Calculated properties

compound	system	functional	entropy change from the isolated reactants at 298 K and 1 bar [J/(mol K)]	Hirshfeld partial charge summed over the first reactant's atoms [e]
an intermediate of the gas-phase reaction Si(CH3)3(N(CH3)2) + Si(NH2)4 → Si(CH3)3(NH2) + Si(NH2)3(N(CH3)2)	singlet, with both the old and the new bonds; second reactant: a molecular model of an amino group; surface modeled: silicon nitride	ωB97X-D3(BJ)	-215.5	0.07
product complex of the gas-phase ligand exchange Al(CH3CH(CH3)O)(CH3)2 + Si2H6 → AlH(CH3)2 + CH3CH(CH3)OSiH2SiH3	in the singlet electronic state	ωB97X-D3(BJ)	-198.3	0.01